Simulation summary

At the DFT (r2SCAN) level, tetragonal ScZr4P5 in I4/mmm, #139 shows a NN Sc–P separation of 2.64 Å and a NN Zr–P separation of 2.65 Å. At the DFT (r2SCAN) level, rhombohedral Ba3Ga(BO3)3 in R-3, #148 shows a shear elastic modulus of 46.5 GPa, an elastic modulus (E) of 120 GPa, a Poisson's ratio ν of 0.29, a ρ of 5.20 g cm⁻³, an incompressibility K of 94.0 GPa and a universal anisotropy factor AU of 0.44. According to DFT (r2SCAN), hexagonal YNi6Si4 in P-6m2, #187 has a principal EFG component Vzz at the Y site of -4.36 ×10²¹ V/m² and an yttrium electric field gradient (EFG) asymmetry parameter of 0.00. At the r2SCAN+U level, Tl-2212 (Tl-2212) shows a N(EF) with SOC of 0.07 per eV per atom.